Compound & Functional & Remark & k$_{hop}$,down per path (T = 25 °C) [s⁻¹] & k$_{hop}$,down per path (T = 100 °C) [s⁻¹] & k$_{hop}$,down per path (T = 250 °C) [s⁻¹] & k$_{hop}$,down per path (T = 400 °C) [s⁻¹] \\
\hline
adsorbed Mg monomer at a type-B step (triangular microfacet) on Au(111) & transition-state theory on PBEsol with r2SCAN+rVV10's prefactor & the same calculation in r2SCAN+rVV10 missed its lab check on barriers & 1.3e+07 & 1.6e+08 & 2.8e+09 & 1.4e+10 \\
isolated Ni adatom at the A-type step (square microfacet) of Os(0001) & transition-state theory on r2SCAN+rVV10 & this method missed its lab check on barriers & 2000 & 150000 & 2e+07 & 3e+08 \\
adsorbed Nb monomer at a type-B step (triangular microfacet) on Pd(111) & transition-state theory on PBEsol & the same calculation in r2SCAN+rVV10 missed its lab check on barriers; the adatom is metastable, as it's lower once it enters or rearranges the surface; the program warned about an electronic state & 2.9e-12 & 2e-07 & 0.064 & 72 \\
lone aluminum adatom at a B step on Al(111) whose edge has nickel in every second site & transition-state theory on r2SCAN+rVV10 & this method missed its lab check on barriers; the adatom is metastable, as it's lower once it enters or rearranges the surface; a lower route may have been missed; probably depends on the cell's size; the clean slab's structure differs between functionals; the added element's arrangement is assumed & 2.4e+09 & 1e+10 & 5.5e+10 & 1.4e+11 \\
a single Zn adatom at an A step (with a square microfacet) of Ag(111) & transition-state theory on RPBE with r2SCAN+rVV10's prefactor & the same calculation in r2SCAN+rVV10 missed its lab check on barriers; only a scale, as the barrier is under 3 kT & 2.6e+11 & 4e+11 & 6.4e+11 & 8.3e+11 \\
adsorbed Nb monomer at a type-B step (triangular microfacet) on Ti(0001) & transition-state theory on r2SCAN+rVV10 with PBEsol's prefactor & this method missed its lab check on barriers; the adatom is metastable, as it's lower once it enters or rearranges the surface & 2.4e-13 & 2.3e-08 & 0.011 & 16 \\
adsorbed Ti monomer at a type-B step (triangular microfacet) on Pt(111) & transition-state theory on PBEsol & the same calculation in r2SCAN+rVV10 missed its lab check on barriers; the adatom is metastable, as it's lower once it enters or rearranges the surface & 1.1 & 340 & 250000 & 9.7e+06 \\
isolated Bi adatom at the A-type step (square microfacet) of Re(0001) & transition-state theory on RPBE with r2SCAN+rVV10's prefactor & the same calculation in r2SCAN+rVV10 missed its lab check on barriers & 1.9e+08 & 1.1e+09 & 8.5e+09 & 2.6e+10 \\
adsorbed Pt monomer at a type-B step (triangular microfacet) on Ir(111) & transition-state theory on RPBE with r2SCAN+rVV10's prefactor & the same calculation in r2SCAN+rVV10 missed its lab check on barriers & 390000 & 8.3e+06 & 2.7e+08 & 1.8e+09 \\
single Au adatom at a close-packed step on vicinal Rh(100) & transition-state theory on RPBE with PBEsol's prefactor & the same calculation in r2SCAN+rVV10 missed its lab check on barriers & 1300 & 90000 & 1.2e+07 & 1.7e+08 \\
single In adatom at a close-packed step on vicinal Mo(110) & transition-state theory on RPBE with r2SCAN+rVV10's prefactor & the same calculation in r2SCAN+rVV10 missed its lab check on barriers & 49000 & 1.7e+06 & 1e+08 & 9.6e+08 \\
a single Fe adatom at an A step (with a square microfacet) of Co(0001) & transition-state theory on r2SCAN+rVV10 with RPBE's prefactor & this method missed its lab check on barriers & 1.6e-07 & 0.0012 & 28 & 7600 \\